With LAK on r2SCAN geometries, we obtain for a Zn atom (neighbours O at 1.87, 1.90 and 1.96 Å; nearest metal In at 2.80 Å; 2.21 Å from the defect) at an O vacancy holding one H (charge 0; as H on metal; the missing O was bonded to 2 Ga and 1 Zn; nearest metals In at 1.9 Å, Zn at 2.2 Å, Ga at 2.7 Å, In at 3.0 Å and Ga at 3.1 Å) in amorphous phase of In-Ga-Zn-O with 1:1:2 cation stoichiometry (remark: not checked against measurements; a learned potential made the glass; it may ionize in a larger cell; the isotropic part lacks core polarization; this form is never the stable one in HSE06) an isotropic ⁶⁷Zn hyperfine coupling of 48.9 MHz, a principal ⁶⁷Zn hyperfine value (smallest in size) of 42.7 MHz, a principal ⁶⁷Zn hyperfine value (middle in size) of 44.1 MHz and a principal ⁶⁷Zn hyperfine value (largest in size) of 60.0 MHz. Calculations on vacancy-assisted Au migration in tetragonal TiAlN₂ (I4₁/amd) (ordered-alloy cell, substitutional defect at N as a complex with a N monovacancy) with optB86b-vdW on r2SCAN geometries (remark: the same calculation in r2SCAN missed its lab check; diffusion in real samples may be far faster) yield an activation energy of diffusion with equilibrium vacancies (against N2) of 6.44 eV. Calculations on the reaction GeH3C4H9(g) → GeH2C4H9* + H* (dissociative adsorption) at the two atoms of one dimer (bare Si and bare Si) on unpassivated, adsorbate-free Si(001) surface, 2×1 (lateral cell area of 2.36 nm²) with r2SCAN+rVV10 yield a zero-point correction to the activation barrier (from the adsorbed state) of -0.02 eV, a zero-point correction to the transition-state energy (relative to the separated reactants) of -0.03 eV, a zero-point correction to the adsorption energy before reaction of -0.01 eV and a zero-point correction to the reaction energy (from the separated reactants to the product) of 0.03 eV. Calculations on an M-phase (P21/c) ZrO₂ (001) film with 2 layers of metal ions and vacuum on both sides (2 O replaced by 2 F apiece on each surface per 27 Å² cell) with r2SCAN+rVV10 (remark: not checked against measurements) yield an effective coordination number in cation layer 1 (counted from the surface, mean of both faces) of 6.5.